Q: What does DFT-r2SCAN give for a Nb_Ti center in ZrTiSe3Te (P3m1) (1 in 4) (remark: doubtful: it includes the strain energy of another functional's geometry)?
A: The substitution energy E_sub is 1.18 eV.

Q: What does DFT (LDA) give for a Ta_Nb center in CsNbCl6 (caesium hexachloroniobate(V)) (R-3m) (1 in 4) (remark: doubtful: it includes the strain energy of another functional's geometry)?
A: The substitution energy E_sub is -0.70 eV.

Task: estimate the r²SCAN+D3(BJ)-ATM result for the (101) surface of MgSc2Ge2 (P4/mbm) (12.0 Å film).
Answer: DOS near EF (about ±0.2 eV) 0.416 states/eV per atom

Task: estimate the DFT-PBEsol result for Nb2Ru2CN (Imma).
Answer: volume per atom 11.9 Å³/atom

Q: What does DFT (LDA) give for a V_Nb^0 center in NbPd6Cu (P4/mmm) (32-atom cell, from the pure elements) (remark: doubtful: it includes the strain energy of another functional's geometry)?
A: The formation enthalpy is 4.24 eV.

Task: estimate the DFT-PBEsol result for SrMgCuF8 (Cm).
Answer: onset energy of strong light absorption (abs. coeff. 10/μm) 0.938 eV, n(589 nm) 1.111, n(193 nm) 1.317 and 193 nm extinction coefficient 0.000

Q: What does r²SCAN+D3(BJ) give for BiAs2SbSe2Te4 (Pm)?
A: The heat of formation is -0.09 eV atom⁻¹.

Task: estimate the DFT-r2SCAN result for Hg2Zn8S2Te3Se5 (C2).
Answer: heat of formation -0.64 eV atom⁻¹

Q: What does SevenNet-0 (machine-learned potential) give for Fe2AgS3 (Cmce)?
A: The heat of formation is -0.30 eV atom⁻¹.

Q: What does optPBE-vdW give for BaPdBiSb (P2_1/m)?
A: The DOS near EF (about ±0.4 eV) is 0.415 states/eV per atom.

Q: What does DFT-r2SCAN give for RhPtNiAl3 (P4mm)?
A: The volume per atom is 13.1 Å³/atom.

Q: What does DFT-HSE06 give for MgNiO3 (Pnma)?
A: The calculated minimum direct band gap is 1.207 eV.